| Formula | Symmetry | Theory | Computed least direct gap with spin-orbit coupling [eV] |
|---|---|---|---|
| HgBeS₂ | Pmn2₁, #31 | r2SCAN | 1.46 |
| Tl₂CaTa₂O₇ | C2/m, #12 | r2SCAN+rVV10 | 2.75 |